Simulation summary

formula, system, theory, remark, result
"three-reactant thermal ALD of molybdenum on the Mo(110) facet, with a MoCl4 dose, then a CH3CH2I dose, then a H2 dose", "doses: 10 Pa for 2 s then 100 Pa for 10 s then 100 Pa for 10 s, with 5 s purges", a mean-field microkinetic model on RPBE//rev-vdW-DF2 (worse than guessing on published processes), "this model missed its lab check; no growth of Mo; that may be false, as this functional puts deposition too far uphill", net per-cycle Mo growth at 100 °C 0.00 atoms/nm²; net per-cycle Mo growth at 200 °C 0.00 atoms/nm²; net per-cycle Mo growth at 300 °C 0.028 atoms/nm²
thermal ALD process for Mo3Si with MoF5 as the first precursor and SiH2Cl2 as the second reactant on Si-terminated Mo3Si(110), "doses: 10 Pa for 2 s then 100 Pa for 10 s, with 5 s purges", a mean-field microkinetic model on r2SCAN+rVV10//rev-vdW-DF2 (worse than guessing on published processes), "this model missed its lab check; growth from the precursor alone may be false; some by-products' volatility is assumed; saturation is unsure, as dense layers rebuild the surface; self-limited growth, off the film's composition; the amount may depend on the film's assumed reach", net per-cycle Mo growth at 300 °C 12 atoms/nm²; net per-cycle Si growth at 300 °C 24 atoms/nm²; net per-cycle Mo growth at 400 °C 12 atoms/nm²; net per-cycle Si growth at 400 °C 23 atoms/nm²